{"compound": "bare (0001) face of cobalt", "system": "reaction Ru(tmm)(CO)3 → C7H5O3Ru* + H* (by C-H scission; Ru(tmm)(CO)3 = tricarbonyl(trimethylenemethane)ruthenium), 0.84 nm² cell", "method": "r2SCAN+rVV10", "Bader charge of the reacting C atom at the transition state [e]": -0.41, "Bader charge of the reacting H atom at the transition state [e]": -0.09}
{"compound": "bare (111) face of copper", "system": "reaction CoCp2 → C10H9Co* + H* (by C-H scission; CoCp2 = bis(cyclopentadienyl)cobalt) at a full inhibitor layer of acetylacetone (enol) (bound by Hacac → C5H7O2* + ½ H2; 2.7 per nm²), 1.48 nm² cell", "method": "r2SCAN+rVV10", "remark": "the inhibitors move aside, over an unknown barrier", "Bader charge of the reacting C atom at the transition state [e]": -0.31, "Bader charge of the reacting H atom at the transition state [e]": -0.04}